Simulation summary

At the PBEsol level, TiNi<sub>2</sub>P<sub>2</sub> in P-3m1 shows a Voigt–Reuss–Hill shear modulus of 71.42 GPa, a Hill-averaged Young's modulus of 188.7 GPa, a C11 of 272.1 GPa, a C12 of 121.2 GPa, a C13 of 134.4 GPa and a C33 of 254.5 GPa.